crystal  symmetry  method  V/N [Å^3/atom]
HfIn  P4/nmm  r²SCAN+SOC  22.5